* ZrRhCu (space group Imm2): DFT-r2SCAN volume-normalized absorption cross section of a small nanosphere in water (400–700 nm) 9.4 μm²/μm³, volume-normalized absorption cross section of a small nanosphere in water (700–1350 nm) 5.9 μm²/μm³
* In1 La1 Mn1 S3 (space group Pnma, No. 62): DFT-r2SCAN bulk modulus divided by modulus of rigidity 1.99, speed of sound (longitudinal) 3.91 km/s, sound velocity v_T (shear mode) 2.15 km/s, Debye velocity 2.39 km/s, θ_D 245 K, κ_ph,min 0.54 W m⁻¹ K⁻¹
* Ag1 Nb1 Te2 (space group Cm, No. 8): r2SCAN+rVV10 average volume of silver atoms by Bader partitioning 21.9 Å3, average volume of niobium atoms by Bader partitioning 16.0 Å3, average volume of tellurium atoms by Bader partitioning 30.0 Å3
* C12H12BF2N3O (space group P-1, No. 2): r2SCAN+rVV10 magnitude of the O quadrupole coupling constant 7.61 MHz, highest-frequency O NQR line 2.24 MHz
* Ca1 Cl9 Ge2 Rb3 (space group P-3m1, No. 164): r2SCAN+rVV10 m_n* parallel to the (001) plane 0.58 m_0, effective electron mass in the c direction 1.0 m_0
* Ge1 Mn1 Ni4 (space group C2/m, No. 12): DFT-r2SCAN mean Bader effective charge Q_B of Mn 0.68 e, mean Bader effective charge Q_B of Ni -0.17 e, mean Bader effective charge Q_B of Ge 0.01 e
* Ba2 Sc1 Te5 Y1 (space group Cmc21, No. 36): r2SCAN+rVV10 enthalpy of formation -1.79 eV/atom
* Ag1 Ca2 Cu3 Ga4 (space group P-4m2, No. 115): DFT-r2SCAN hyperbolic bandwidth 0.00 eV, average interband contribution to Im(ε) in the 800–2500 nm range 30
* Br1 Cd1 I1 O2 Sn2 (space group Cm, No. 8): r2SCAN+rVV10 V/N 23.7 Å3/atom
* Mo4 Nb5 Zn1 (space group P4/mmm, No. 123): DFT-r2SCAN electronic density of states at the Fermi level N(E_F) 0.53 per eV per atom
* Al1 Pt2 Si1 (space group P21/m, No. 11): DFT-r2SCAN electronic density of states at the Fermi level N(E_F) 0.30 per eV per atom
* Cl9 Cs3 Cu1 Pb2 (space group P-3m1, No. 164): r2SCAN+rVV10 magnitude of the Cu spin magnetic moment with spin-orbit coupling 0.44 Bohr magnetons
* molysite (FeCl3) (space group R-3, No. 148): r2SCAN+U+rVV10 bulk modulus divided by modulus of rigidity 1.69, speed of sound (longitudinal) 3.52 km/s, sound velocity v_T (shear mode) 2.03 km/s, Debye velocity 2.25 km/s, θ_D 235 K, κ_ph,min 0.52 W m⁻¹ K⁻¹ [experimental value: Debye temperature = 225 K (effective value, from Fe-57 recoil-free fraction, Mössbauer Debye-Waller factor)]
* Au8 In3 Sn1 (space group Cm, No. 8): DFT-r2SCAN elastic modulus c44 18.3 GPa, elastic modulus c55 10.0 GPa, elastic modulus c66 18.8 GPa, elastic modulus c15 -9.2 GPa, elastic modulus c25 2.2 GPa, elastic modulus c35 5.2 GPa
* AgAu14Ge (space group Amm2): DFT-r2SCAN mean Bader effective charge Q_B of Ag 0.26 e, mean Bader effective charge Q_B of Au -0.05 e, mean Bader effective charge Q_B of Ge 0.44 e
* La4 N2 Sb3 Sr2 (space group I4/mmm, No. 139): r2SCAN+rVV10 V/N 29.5 Å3/atom
* Ag3 Pd2 Y2 (space group C2/m, No. 12): DFT-r2SCAN lightness (L*) 74, a* (CIELAB colour) 4, CIELAB b* 0.00, C*_ab 4
* H5 K1 Mg1 Na2 (space group Immm, No. 71): DFT-HSE06 calculated minimum direct energy gap 4.48 eV, calculated E_g (with SOC) 3.92 eV
* Hf1 Rh2 Y1 (space group P4/mmm, No. 123): DFT-r2SCAN V/N 18.6 Å3/atom
* RbIrF6 (space group R-3m): DFT-r2SCAN Ir–F nearest-neighbor distance 1.89 angstrom, Rb–F nearest-neighbor distance 2.94 angstrom
* Cu1 Pd1 Pt2 (space group Imma, No. 74): DFT-r2SCAN Fermi-level DOS projected onto Pd 4d orbitals (per eV per Pd atom) 0.88, Fermi-level DOS projected onto Pt 5d orbitals (per eV per Pt atom) 1.03, Fermi-level DOS projected onto Cu 3d orbitals (per eV per Cu atom) 0.20
* Ag1 C1 La1 (space group C2/m, No. 12): DFT-r2SCAN reflectivity at 450 nm 38 %, reflectivity at 550 nm 48 %, reflectivity at 633 nm 49 %, reflectivity at 650 nm 49 %
* Cl8 Na2 Pb3 (space group C2/m, No. 12): r2SCAN shifted to the HSE06 gap + spin-orbit coupling photon energy hν at the 1 per micron onset of direct absorption 3.90 eV, calculated offset of the absorption onset above the band gap 0.06 eV, photon energy hν at the 10 per micron onset of direct absorption 4.28 eV, direct absorption coefficient at 589 nm 0.00 per μm, η_max of an ideal 0.5 μm thick solar cell (direct transitions only) 0.1 %
* Ag1 F3 H2 (space group C2/c, No. 15): r2SCAN shifted to the HSE06 gap n (λ = 589 nm, E nearly ⊥ ab) 1.52, real part of the refractive index at 589 nm with the electric field 3° off the a axis 1.55, real part of the refractive index for E ∥ b at 589 nm 1.55
* F8 Ga1 Mo1 Na2 (space group Cmmm, No. 65): r2SCAN+U electron effective mass for density of states calculations 0.58 m_0, CB effective density of states at room temperature 1.1e+19 per cm³, energy distance to the next-lowest conduction band with the same spin orientation 1.12 eV, energy distance to the bottom of the conduction band of opposite spin 0.26 eV, hole effective mass m_h* 17 m_0, hole DOS mass m_dh 12 m_0
* Ge2 Li4 N6 Sr3 (space group C2/m, No. 12): DFT-r2SCAN hole effective mass along the b axis 0.62 m_0, hole effective mass at 35° from the a axis 0.90 m_0, hole effective mass m_h* at 35° from the (001) normal 12 m_0
* NiAsO3 (space group P1): r2SCAN+U band-gap shift per unit pressure 1.8 meV/GPa, calculated hydrostatic deformation potential of the gap (dE_g/dlnV) -0.16 eV, calculated volume deformation potential of the minimum direct band gap -1.44 eV, logarithmic derivative of the magnetic moment with respect to volume 0.03, hydrostatic bulk modulus 89.5 GPa
* LaCoF5 (space group C2/c): r2SCAN+U enthalpy of formation -3.49 eV/atom
* orthorhombic YbFeO3: r2SCAN+U shifted to the HSE06 gap refractive index in the long-wavelength limit 2.10, high-frequency dielectric constant ε_∞ 4.42, n at 589 nm 2.16, static electronic birefringence 0.050, double refraction for 589 nm light 0.066, Abbe's number 23 [experimental value: size of the birefringence = 0.042 (orthorhombic perovskite, at 633 nm)]
* SrLa2P (space group R-3m): r2SCAN+rVV10 intraband plasma frequency 1.86 eV, Fermi velocity v_F (rms) 2.06 ×10⁵ m/s, ρ·λ 31.7 ×10⁻¹⁶ Ω m², smallest intraband plasma frequency 1.16 eV, highest plasma frequency ω_p in any direction 2.13 eV, resistivity × MFP along the best axis 25.2 ×10⁻¹⁶ Ω m²
* VRhIr (space group Cmcm): DFT-r2SCAN mean Bader effective charge Q_B of V 1.27 e, mean Bader effective charge Q_B of Rh -0.40 e, mean Bader effective charge Q_B of Ir -0.88 e
* Ag2AuSn (space group I-4m2): DFT-r2SCAN V/N 18.9 Å3/atom